HISS run on threefold-coordinated N with a dangling bond (bonded to three Ga) near the Al₂O₃/GaN(0001) interface, 1.1 Å into the GaN from interface 2, the N face, (000-1), of GaN against Al2O3, total charge +1, reaction: among the atoms of N-H + H on an anion, a step that breaks N-H and O-H and forms N-H, Al-O and O-H (remark: one path at one site in one model; a more direct path may be much lower; not checked against measurements) finished: transition-state energy relative to an isolated neutral dangling bond, gas-phase H₂ and a hole at the valence-band maximum of GaN = -3.37 eV
r²SCAN run on threefold-coordinated Ga atom with one dangling bond and three N neighbours, near the interface between Al₂SiO₅ and GaN(0001), 0.9 Å into the GaN from interface 1, the Ga face, (0001), of GaN against Al2SiO5, total charge +1, reaction: Ga-H + H on an anion → bare Ga + H2 (remark: one path at one site in one model; not checked against measurements) finished: transition-state energy relative to an isolated neutral dangling bond, gas-phase H₂ and a hole at the valence-band maximum of GaN = -1.63 eV, product-state energy referenced to the neutral dangling bond alone, gaseous H₂ and a hole at the valence band edge of GaN = -1.78 eV